First-principles data

Formula & Case & Theory & Remark & Result \\
\hline
CH$_{3}$C(C)CHC(CH$_{2}$)CH$_{2}$ + O → CH$_{3}$C(C)CC(CH$_{2}$)CH$_{2}$ + OH reaction with all species adsorbed on Ru(10$\bar{1}$5) & - & rev-vdW-DF2 & - & C-H distance in the transition state (breaking bond) 1.43 Å; H-O distance in the transition state (forming bond) 1.23 Å; magnitude of the transition state's imaginary frequency (rigid slab) 1510 cm-1; net Bader charge on the adsorbate in the transition state -1.71 e; zero-point correction to the forward barrier -0.17 eV \\
H-transfer step from adsorbed CH$_{2}$CC to the Mo(111) surface, CH$_{2}$CC* → CHCC* + H* & - & rev-vdW-DF2 & - & C-H distance in the transition state (breaking bond) 1.50 Å; magnitude of the transition state's imaginary frequency (rigid slab) 952 cm-1; net Bader charge on the adsorbate in the transition state -1.84 e; zero-point correction to the forward barrier -0.15 eV \\
formation of cyclo[CCH$_{2}$CH$_{2}$CHCHCH$_{2}$CHCH]* and H* from cyclo[CH$_{2}$CH$_{2}$CHCHCH$_{2}$CHCHCH]* on the Rh(211) facet & - & rev-vdW-DF2 & - & C-H distance in the transition state (breaking bond) 1.56 Å; magnitude of the transition state's imaginary frequency (rigid slab) 739 cm-1; net Bader charge on the adsorbate in the transition state -0.21 e; zero-point correction to the forward barrier -0.16 eV \\
reaction Ir(EtCp)(cod)* → Ir(cyclo[C(CHCH3)CHCHCHCH])(cod)* + H* on Ir(111) precovered with 3.7 NH per nm² & 1.61 nm² cell, cod: 1,5-cyclooctadiene & rev-vdW-DF2 & the search may have missed a lower arrangement of the layer & C-H distance in the transition state (breaking bond) 1.46 Å; magnitude of the transition state's imaginary frequency (rigid slab) 845 cm-1; net Bader charge on the adsorbate in the transition state 0.14 e; zero-point correction to the forward barrier -0.20 eV \\
H-transfer step from adsorbed CH$_{2}$CHCH to the Cu(111) surface, CH$_{2}$CHCH* → CH$_{2}$CCH* + H* & - & rev-vdW-DF2 & - & C-H distance in the transition state (breaking bond) 1.58 Å; magnitude of the transition state's imaginary frequency (rigid slab) 1033 cm-1; net Bader charge on the adsorbate in the transition state -0.62 e; zero-point correction to the forward barrier -0.18 eV \\